Calculated properties

## elemental ruthenium (P6<sub>3</sub>/mmc, #194), ordered alloy with Zn substituting for 1 of 16 Ru atoms, charge-neutral Ru<sub>15</sub>Zn cell with P-6m2 symmetry, under [0001] uniaxial tensile stress, remaining stresses zero
DFT (r2SCAN) results
remark: run without spin, though a magnetic state lies lower at the highest stress
ΔV/V<sub>0</sub> at 15% tensile strain: 8.5 %
ΔV/V<sub>0</sub> at 17.5% tensile strain: 9.9 %

## cubic rhodium monosilicide (P2<sub>1</sub>3, #198), B20 structure, (001)[110] slip system sheared, remaining stresses relaxed
DFT (r2SCAN) results
relative volume change at 20.1% shear strain: 2.1 %
relative volume change at 21% shear strain: 2.5 %
relative volume change at 21.9% shear strain: 3.1 %
relative volume change at 22.8% shear strain: 3.7 %
relative volume change at 24.5% shear strain: 4.8 %

## germanium (Fd-3m, #227), ordered alloy with Zn substituting for 1 of 16 Ge atoms, neutral Ge<sub>15</sub>Zn supercell, space group F-43m, (111)[11-2] shear, all other stress components relaxed
DFT (r2SCAN) results
relative volume change at 21% shear strain: -0.8 %
relative volume change at 24.5% shear strain: -1.2 %
relative volume change at 28% shear strain: -1.7 %
relative volume change at 31.5% shear strain: -2.3 %
relative volume change at 35% shear strain: -2.8 %
relative volume change at 38.5% shear strain: -3.5 %

## GaSb (F-43m), in tension along [110], other stresses relaxed
DFT (r2SCAN) results
ΔV/V<sub>0</sub> at 15% tensile strain: 6.9 %
ΔV/V<sub>0</sub> at 17.5% tensile strain: 7.7 %
ΔV/V<sub>0</sub> at 20% tensile strain: 8.0 %
ΔV/V<sub>0</sub> at 20.6% tensile strain: 7.8 %
ΔV/V<sub>0</sub> at 21.2% tensile strain: 7.6 %
ΔV/V<sub>0</sub> at 22.5% tensile strain: 7.2 %

## cubic ruthenium monoaluminide (Pm-3m, #221), under uniaxial tension along [210], all other stress components relaxed
DFT (r2SCAN) results
ΔV/V<sub>0</sub> at 15% tensile strain: 7.3 %

## tetragonal tin(II) oxide (P4/nmm, #129), litharge structure, in tension along [001], other stresses relaxed
r²SCAN+rVV10 results
ΔV/V<sub>0</sub> at 10% tensile strain: 8.8 %
ΔV/V<sub>0</sub> at 10.6% tensile strain: 9.4 %
ΔV/V<sub>0</sub> at 11.2% tensile strain: 10.0 %
ΔV/V<sub>0</sub> at 11.9% tensile strain: 10.5 %
ΔV/V<sub>0</sub> at 12.5% tensile strain: 11.1 %
ΔV/V<sub>0</sub> at 13.1% tensile strain: 11.6 %

## hexagonal rhenium (P6<sub>3</sub>/mmc, #194), fully relaxed (0001)[1-100] shear deformation
DFT (r2SCAN) results
remark: in r2SCAN the structure is unstable, or nearly so, even before it's strained
relative volume change at 8.4% shear strain: 0.5 %
relative volume change at 8.8% shear strain: 0.6 %
relative volume change at 9.2% shear strain: 0.6 %
relative volume change at 9.6% shear strain: 0.7 %
relative volume change at 10.5% shear strain: 0.8 %

## hexagonal cadmium(II) selenide (P6<sub>3</sub>mc, #186), wurtzite, uniaxial tension along [2-1-10], all other stress components relaxed
DFT (r2SCAN) results
ΔV/V<sub>0</sub> at 1% tensile strain: 0.3 %
ΔV/V<sub>0</sub> at 2.5% tensile strain: 0.6 %
ΔV/V<sub>0</sub> at 5% tensile strain: 1.0 %
ΔV/V<sub>0</sub> at 7.5% tensile strain: 1.1 %
ΔV/V<sub>0</sub> at 10% tensile strain: 1.0 %
ΔV/V<sub>0</sub> at 12.5% tensile strain: 0.6 %

## InAs (F-43m), in compression along [100], other stresses relaxed
DFT (r2SCAN) results
relative volume change at 24% compressive strain: -7.9 %
relative volume change at 26% compressive strain: -8.8 %
relative volume change at 28% compressive strain: -9.9 %
relative volume change at 30% compressive strain: -10.9 %

## molybdenum (Im-3m, #229), ordered alloy with P substituting for 1 of 16 Mo atoms, uncharged Mo<sub>15</sub>P ordered cell, symmetry Pm-3m, pulled along [100] under uniaxial stress
DFT (r2SCAN) results
ΔV/V<sub>0</sub> at 15% tensile strain: 4.4 %

## ZrN (Fm-3m), in uniaxial strain normal to (110), lateral lattice held
DFT (r2SCAN) results
remark: past the first instability in r2SCAN
ΔV/V<sub>0</sub> at 36% tensile strain: 36.0 %

## ZrS2 (P-3m1), 1T polytype, in shear on (0001) along [2-1-10], other stresses relaxed
r²SCAN+rVV10 results
remark: the indices depend on the axes' setting, which may be turned 180° about c from the usual one
relative volume change at 1.4% shear strain: 0.0 %
relative volume change at 3.5% shear strain: 0.3 %
relative volume change at 5.2% shear strain: 0.5 %
relative volume change at 6.1% shear strain: 0.7 %
relative volume change at 7% shear strain: 0.9 %
relative volume change at 8.7% shear strain: 1.3 %

## cubic CuZn (Pm-3m, #221), under uniaxial tension along [100], all other stress components relaxed
DFT (r2SCAN) results
ΔV/V<sub>0</sub> at 7.5% tensile strain: 0.1 %